We ran GGA-PBEsol on Pd2Co3In2 (#12) and found that its magnetization M is 0.7 Bohr magnetons per atom.

When Fe2Co (#139) is calculated with r2SCAN+SOC, the magnetization M is 2.4 Bohr magnetons per atom.

When FeAl5 (#189) (ferromagnetic) is calculated with r²SCAN, the magnetization M is 0.1 Bohr magnetons per atom.

When Mo2V2STe7 (#156) (ε_[0001] = -0.5%, uniaxial) is calculated with rev-vdW-DF2, the magnetization M is 0.1 Bohr magnetons per atom.

When Mo2Re2S3Te5 (#156) (under 1 GPa pressure) is calculated with rVV10, the magnetization M is 0.0 Bohr magnetons per atom.

When Ti2Re2S3Te5 (#156) is calculated with rVV10 (remark: doubtful), the magnetization M is 0.1 Bohr magnetons per atom.

When MnPt3Pd (#44) is calculated with LDA (remark: not the ground state), the magnetization M is 0.7 Bohr magnetons per atom.

We ran r²SCAN on CoNi3Cu2 (#156) (ε_[11-20] = -1.2%, uniaxial) and found that its magnetization M is 0.6 Bohr magnetons per atom.